Crystal & Space group & System & Theory & Remark & a_iso(¹⁴N) [MHz] & Dipolar hyperfine coupling T of ¹⁴N (A∥ = A_iso + 2T) [MHz] & ¹⁴N nuclear quadrupole coupling constant [MHz] & EFG asymmetry parameter η & net spin within the atom's Voronoi cell [electrons] & Local s-channel spin population (PAW-sphere projection) [electrons] \\
\hline
wurtzite aluminum nitride & P6_3mc & Al-site Ta, charge -1, spin 3/2, about Cs symmetry, nucleus: N with 4 Al at 1.85 to 1.91 Å, 3.53 Å from the atom with the most spin & hybrid DFT (HSE06) & sensitive to the k-mesh & 12.1 & 0.90 & -0.28 & 0.20 & 0.076 & 0.012 \\